DFT results

Q³ α-cristobalite SiO$_2$(101) surface (4.9 SiOH nm⁻²), band of the bend of OH bonded to Hf and Si (one mode per cell) at the reacting site after the step O-HfBr3* + H2O → O-HfBr2(OH)* + HBr (earlier: HfBr4 binds at O-H and loses Br as HBr), 1.6 nm² surface cell by rev-vdW-DF2 (remark: not checked against measurements; the product may have lower forms) → I$_{IR}$ per cell (E ⊥ surface) 15 km/mol